{"compound": "Cd2HgTe3", "space_group": "Cmc21", "method": "PBEsol", "enthalpy of mixing ΔH_mix from the P63mc end members HgTe and CdTe [meV per atom]": 3.660}
{"compound": "monoclinic Cr1 F4 Na2 (010)", "space_group": "P21/c, monoclinic", "system": "14.0 Å thick film", "method": "SCAN+rVV10", "magnetization M [μ_B/atom]": 0.57}
{"compound": "rhombohedral Au1 Ba2 Br1 O2", "space_group": "R-3m, rhombohedral", "system": "S_Br defect, 1 of 4 replaced", "method": "r²SCAN", "cell length a [Å]": 4.349, "cell parameter along the c axis [Å]": 29.50, "average distance from the dopant site to its 18 nearest neighbors [Å]": 3.833, "ΔV_atom/V_atom [%]": -0.952}
{"compound": "monoclinic Mo1 Si8 V2 W1", "space_group": "P2/m, monoclinic", "system": "Ti_V defect (site 2 of 2), 1 of 4 replaced", "method": "r2SCAN+SOC", "DOS within ~0.4 eV of EF [states/eV per atom]": 0.305}
{"compound": "tetragonal B2 Mo2 V1 (101)", "space_group": "P4/mbm, tetragonal", "system": "9.6 Å thick film", "method": "r2SCAN+SOC", "remark": "doubtful: it includes the strain energy of another functional's geometry", "surface energy σ [J/m²]": 3.65}
{"compound": "orthorhombic Sc3 Te4", "space_group": "Cmmm, orthorhombic", "system": "La_Sc defect (site 1 of 2), 1 of 12 replaced", "method": "PBEsol", "DOS within ~0.4 eV of EF [states/eV per atom]": 0.378}
{"compound": "tetragonal Ag1 In8 (100)", "space_group": "I4/mmm, tetragonal", "system": "4.9 Å thick film", "method": "HSE06", "WF [eV]": 4.23}
{"compound": "tetragonal potassium manganese trichloride (100)", "space_group": "P4/mbm, tetragonal", "system": "6.9 Å thick film", "method": "r²SCAN", "remark": "not the ground state", "magnetization M [μ_B/atom]": 1.00}
{"compound": "tetragonal Bi1 In1 Pt2 Ti2 (110)", "space_group": "I-42d, tetragonal", "system": "4.4 Å thick film", "method": "HSE06", "theoretical Eg^dir [eV]": 0.327}
{"compound": "Sc3In", "space_group": "Pm-3m", "system": "neutral In vacancy, 32-atom cell", "method": "WC", "DOS within ~0.4 eV of EF [states/eV per atom]": 1.570}
{"compound": "triclinic Au1 Cs2 Cu1 S1 Se1", "space_group": "P1, triclinic", "method": "HSE06", "theoretical band gap [eV]": 2.50}
{"compound": "hexagonal Ir1 Mn2 N1", "space_group": "P-6m2, hexagonal", "method": "PBEsol", "remark": "without LO-TO splitting", "top zone-centre optical mode [cm^-1]": 573}
{"compound": "Sc4ZrCu", "space_group": "P4/mmm", "system": "neutral O interstitial, 24-atom cell, from the pure elements", "method": "HSE06", "remark": "doubtful: it includes the strain energy of another functional's geometry", "E_f [eV]": -6.11}
{"compound": "NaOsOCl4", "space_group": "C2/m", "system": "sheet, 1 layer", "method": "v2-sregTM", "remark": "doubtful", "spin polarisation of the electronic states near the Fermi level [%]": -37.67, "maximum site-projected spin moment [μ_B]": 0.320}
{"compound": "cubic Cu4 Nb1 Rh1", "space_group": "F-43m, cubic", "system": "vanadium-for-Nb substitution, 1 of 4 replaced", "method": "PBEsol", "DOS within ~0.4 eV of EF [states/eV per atom]": 0.473}
{"compound": "orthorhombic Li3 P1 Te4", "space_group": "Pmn21, orthorhombic", "method": "r²SCAN", "remark": "doubtful", "relative permittivity εr (electronic contribution, averaged over directions)": 6.163, "directionally averaged long-wavelength refractive index": 2.483}
{"compound": "Hf4AuZnC2", "space_group": "P-6m2", "system": "(11-20) surface, 8.1 Å film", "method": "vdW-DF3-opt2", "theoretical band gap [eV]": 0.00}
{"compound": "orthorhombic La6 Pt1 Zn5 (100)", "space_group": "Cmmm, orthorhombic", "system": "7.8 Å thick film", "method": "vdW-DF3-opt1", "remark": "doubtful: it includes the strain energy of another functional's geometry", "surface energy σ [J/m²]": 0.96}
{"compound": "YRh4Si2", "space_group": "P42/mnm", "system": "In substituting for Si, 1 in 8", "method": "r²SCAN", "DOS within ~0.4 eV of EF [states/eV per atom]": 0.621}
{"compound": "rock-salt TaC", "space_group": "Fm-3m", "system": "Re substituting for Ta, 1 in 16", "method": "PET-OMat-S (machine-learned potential)", "substitution energy E_sub [eV]": 2.96}
{"compound": "tetragonal Ag1 Ba1 Sn1 (100)", "space_group": "P4/nmm, tetragonal", "system": "12.2 Å thick film", "method": "r²SCAN", "remark": "doubtful", "DOS within ~0.2 eV of EF [states/eV per atom]": 0.479}
{"compound": "tetragonal Na2 Rb1 Se4 Ta1 (100)", "space_group": "I-42m, tetragonal", "system": "15.1 Å thick film", "method": "LDA", "theoretical band gap [eV]": 1.84}
{"compound": "tetragonal Hf5 Te4", "space_group": "I4/m, tetragonal", "method": "r2SCAN+rVV10", "V/N [Å³/atom]": 23.8}
{"compound": "tetragonal Au3 Cu4 Pd1 Sn4", "space_group": "I4mm, tetragonal", "method": "r²SCAN", "V/N [Å³/atom]": 17.8}